Computed values

## InSeO3F [P-1]
SevenNet-l3i5+D3(BJ) (machine-learned potential) results
shear modulus (Hill average): 25.04 GPa
Young's modulus (Hill average): 61.05 GPa
Poisson's ratio (Hill average): 0.219
longitudinal speed of sound in a polycrystal: 3.746 km/s
transverse speed of sound in a polycrystal: 2.246 km/s
elastic Debye temperature: 303.1 K

## Co4AgNiAl2 [Cmmm]
MACE-MPA-0 (machine-learned potential) results
shear modulus (Hill average): 54.99 GPa
Young's modulus (Hill average): 147.1 GPa
Poisson's ratio (Hill average): 0.338
longitudinal speed of sound in a polycrystal: 5.421 km/s
transverse speed of sound in a polycrystal: 2.685 km/s
elastic Debye temperature: 387.5 K

## UAs [Pm-3m]
MACE-MPA-0 (machine-learned potential) results
shear modulus (Hill average): 27.48 GPa
Young's modulus (Hill average): 75.73 GPa
elastic constant C11: 152.6 GPa
elastic constant C12: 78.87 GPa
elastic constant C44: 22.54 GPa
Poisson's ratio (Hill average): 0.378

## NpSe [Fm-3m]
PET-OMat-S (machine-learned potential) results
shear modulus (Hill average): 27.65 GPa
Young's modulus (Hill average): 73.25 GPa
elastic constant C11: 189.4 GPa
elastic constant C12: 9.73 GPa
elastic constant C44: 8.95 GPa
Poisson's ratio (Hill average): 0.325

## ordered Cd0.5Zn0.5Se0.25Te0.75 [P3m1]
Stillinger-Weber (force field) results
shear modulus (Hill average): 21.84 GPa
Young's modulus (Hill average): 57.26 GPa
elastic constant C11: 79.83 GPa
elastic constant C12: 37.10 GPa
elastic constant C13: 33.38 GPa
elastic constant C33: 86.39 GPa

## Al [Pm-3n]
EAM (force field) results
shear modulus (Hill average): 50.11 GPa
Young's modulus (Hill average): 130.2 GPa
elastic constant C11: 204.8 GPa
elastic constant C12: 59.66 GPa
elastic constant C44: 38.95 GPa
Poisson's ratio (Hill average): 0.299
measured: Al (Fm-3m): shear modulus 26.2 GPa (high purity, annealed), Poisson's ratio 0.34 (pure, soft); Al (fcc, Fm-3m): Young's modulus 72 GPa (293 K)

## NbNi5 [C2/m]
PET-OMat-S (machine-learned potential) results
shear modulus (Hill average): 78.03 GPa
Young's modulus (Hill average): 206.8 GPa
Poisson's ratio (Hill average): 0.325
longitudinal speed of sound in a polycrystal: 5.776 km/s
transverse speed of sound in a polycrystal: 2.942 km/s
elastic Debye temperature: 430.4 K

## BSiPN4 [R3]
PET-OMat-S (machine-learned potential) results
shear modulus (Hill average): 94.36 GPa
Young's modulus (Hill average): 245.5 GPa
elastic constant C11: 439.6 GPa
elastic constant C12: 112.1 GPa
elastic constant C13: 100.4 GPa
elastic constant C33: 355.0 GPa

## TiSSe4O12 [P-1]
MACE-MPA-0 (machine-learned potential) results
shear modulus (Hill average): 20.91 GPa
Young's modulus (Hill average): 52.64 GPa
Poisson's ratio (Hill average): 0.258
longitudinal speed of sound in a polycrystal: 4.161 km/s
transverse speed of sound in a polycrystal: 2.375 km/s
elastic Debye temperature: 321.3 K

## Cs2NiF5 [P4/mmm]
DFT-PBEsol results
shear modulus (Hill average): 14.48 GPa
Young's modulus (Hill average): 36.54 GPa
largest spin moment on one atom: 0.586 μB
Poisson's ratio (Hill average): 0.261
longitudinal speed of sound in a polycrystal: 3.239 km/s
transverse speed of sound in a polycrystal: 1.841 km/s

## ordered AgInS1.5Te0.5 [C2]
PET-OMat-S (machine-learned potential) results
shear modulus (Hill average): 15.09 GPa
Young's modulus (Hill average): 40.78 GPa
Poisson's ratio (Hill average): 0.352
longitudinal speed of sound in a polycrystal: 3.607 km/s
transverse speed of sound in a polycrystal: 1.725 km/s
elastic Debye temperature: 191.6 K

## AgFe2GaTe4 [Aem2]
PET-OMat-S (machine-learned potential) results
remark: not the ground state
shear modulus (Hill average): 12.38 GPa
Young's modulus (Hill average): 33.48 GPa
highest zone-centre vibration of the computed cell: 198.9 cm⁻¹
energy relative to the I-42m order: 10.97 meV/atom
Poisson's ratio (Hill average): 0.353
longitudinal speed of sound in a polycrystal: 3.137 km/s

## PbHSeBr [P63mc]
DFT-PBEsol results
shear modulus (Hill average): 3.90 GPa
Young's modulus (Hill average): 10.83 GPa
elastic constant C11: 28.45 GPa
elastic constant C12: 25.91 GPa
elastic constant C13: 6.17 GPa

## PtCo4 [I4/m]
PET-OMat-S (machine-learned potential) results
shear modulus (Hill average): 85.47 GPa
Young's modulus (Hill average): 215.1 GPa
elastic constant C11: 242.0 GPa
elastic constant C12: 88.21 GPa
elastic constant C13: 116.5 GPa
elastic constant C33: 209.9 GPa

## Hf4AuCu2Ga [R-3m]
MACE-MPA-0 (machine-learned potential) results
shear modulus (Hill average): 32.84 GPa
Young's modulus (Hill average): 90.47 GPa
elastic constant C11: 200.4 GPa
elastic constant C12: 103.4 GPa
elastic constant C13: 73.61 GPa
elastic constant C33: 208.3 GPa

## Ca3HgO [Pm-3m], constrained to the Ca3ZnO lattice
DFT-r2SCAN results
remark: doubtful
shear modulus (Hill average): 35.84 GPa
Young's modulus (Hill average): 89.11 GPa
elastic constant C11: 90.84 GPa
elastic constant C12: 41.35 GPa
Poisson's ratio (Hill average): 0.243
longitudinal speed of sound in a polycrystal: 4.575 km/s

## WPt6Sn [P4/mmm]
MACE-MPA-0 (machine-learned potential) results
shear modulus (Hill average): 52.36 GPa
Young's modulus (Hill average): 145.2 GPa
elastic constant C11: 305.0 GPa
elastic constant C12: 179.7 GPa
elastic constant C13: 174.8 GPa
elastic constant C33: 254.5 GPa

## Co5Ni7 [Cmmm]
EAM (force field) results
shear modulus (Hill average): 75.82 GPa
Young's modulus (Hill average): 199.3 GPa
Poisson's ratio (Hill average): 0.315
longitudinal speed of sound in a polycrystal: 5.621 km/s
transverse speed of sound in a polycrystal: 2.924 km/s
elastic Debye temperature: 437.9 K

## V2Ni2Au [P4/mbm]
SevenNet-l3i5 (machine-learned potential) results
shear modulus (Hill average): 30.34 GPa
Young's modulus (Hill average): 86.03 GPa
elastic constant C11: 247.6 GPa
elastic constant C12: 160.7 GPa
elastic constant C13: 167.6 GPa
elastic constant C33: 165.8 GPa

## Y2PdMn3Ga4 [P-4m2]
PET-OMat-S (machine-learned potential) results
remark: doubtful: it relaxed to a cell whose proportions differ from the given one's by over 8%
shear modulus (Hill average): 25.13 GPa
Young's modulus (Hill average): 65.90 GPa
elastic constant C11: 76.43 GPa
elastic constant C12: 54.79 GPa
elastic constant C13: 46.18 GPa
elastic constant C33: 77.43 GPa

## HfTi2C4 [Immm]
MACE-MPA-0 (machine-learned potential) results
shear modulus (Hill average): 124.7 GPa
Young's modulus (Hill average): 326.6 GPa
Poisson's ratio (Hill average): 0.310
longitudinal speed of sound in a polycrystal: 7.477 km/s
transverse speed of sound in a polycrystal: 3.925 km/s
elastic Debye temperature: 618.2 K

## Co3NiS6 [R-3]
PET-OMat-S (machine-learned potential) results
shear modulus (Hill average): 42.91 GPa
Young's modulus (Hill average): 109.3 GPa
elastic constant C11: 173.3 GPa
elastic constant C12: 63.87 GPa
elastic constant C13: 49.03 GPa
elastic constant C33: 93.13 GPa

## LiOsBi2O6 [R3]
SevenNet-0 (machine-learned potential) results
shear modulus (Hill average): 24.10 GPa
Young's modulus (Hill average): 62.71 GPa
elastic constant C11: 109.5 GPa
elastic constant C12: 59.32 GPa
elastic constant C13: 26.22 GPa
elastic constant C33: 63.37 GPa

## Mn3Al2Si [Cmmm]
PET-OMat-S (machine-learned potential) results
shear modulus (Hill average): 76.66 GPa
Young's modulus (Hill average): 193.2 GPa
Poisson's ratio (Hill average): 0.260
longitudinal speed of sound in a polycrystal: 6.613 km/s
transverse speed of sound in a polycrystal: 3.765 km/s
elastic Debye temperature: 535.0 K

## AgCu [P4/mmm]
SevenNet-l3i5 (machine-learned potential) results
shear modulus (Hill average): 34.59 GPa
Young's modulus (Hill average): 94.52 GPa
elastic constant C11: 168.8 GPa
elastic constant C12: 80.19 GPa
elastic constant C13: 106.9 GPa
elastic constant C33: 136.9 GPa

## Hf2NbNi4Ge4 [Immm]
MACE-MPA-0 (machine-learned potential) results
shear modulus (Hill average): 86.76 GPa
Young's modulus (Hill average): 223.2 GPa
Poisson's ratio (Hill average): 0.286
longitudinal speed of sound in a polycrystal: 5.383 km/s
transverse speed of sound in a polycrystal: 2.946 km/s
elastic Debye temperature: 399.0 K

## Cu2HgSiSSe3 [Cm]
PET-MAD-S 1.6 (machine-learned potential) results
shear modulus (Hill average): 25.55 GPa
Young's modulus (Hill average): 67.65 GPa
Poisson's ratio (Hill average): 0.324
longitudinal speed of sound in a polycrystal: 4.051 km/s
transverse speed of sound in a polycrystal: 2.067 km/s
elastic Debye temperature: 247.3 K

## ordered Hf0.5Zr0.5TiAs [Cmcm]
MACE-MPA-0 (machine-learned potential) results
shear modulus (Hill average): 79.22 GPa
Young's modulus (Hill average): 204.2 GPa
highest zone-centre vibration of the computed cell: 297.8 cm⁻¹
energy relative to the I4mm order: -0.793 meV/atom
Poisson's ratio (Hill average): 0.289
longitudinal speed of sound in a polycrystal: 5.689 km/s

## LiVPtHg [F-43m], on the lattice of LiVPtZn
DFT (LDA) results
shear modulus (Hill average): 52.75 GPa
Young's modulus (Hill average): 149.2 GPa
elastic constant C11: 312.9 GPa
elastic constant C12: 280.8 GPa
elastic constant C44: 110.2 GPa

## Mo2Ag2NiAl3 [P4mm]
DFT-HSE06 results
remark: doubtful: the run may have ended in a false, metastable or unconverged electronic or spin state
shear modulus (Hill average): 58.21 GPa
Young's modulus (Hill average): 148.8 GPa
elastic constant C11: 161.0 GPa
elastic constant C12: 129.5 GPa
elastic constant C13: 57.86 GPa
elastic constant C33: 195.9 GPa

## BaHgSi [P63/mmc]
MACE-MPA-0 (machine-learned potential) results
shear modulus (Hill average): 26.24 GPa
Young's modulus (Hill average): 65.44 GPa
elastic constant C11: 89.88 GPa
elastic constant C12: 28.08 GPa
elastic constant C13: 25.96 GPa
elastic constant C33: 57.44 GPa

## Hf2Ni2Au [P4/mbm]
SevenNet-l3i5 (machine-learned potential) results
shear modulus (Hill average): 45.74 GPa
Young's modulus (Hill average): 125.4 GPa
elastic constant C11: 218.5 GPa
elastic constant C12: 140.6 GPa
elastic constant C13: 131.0 GPa
elastic constant C33: 211.0 GPa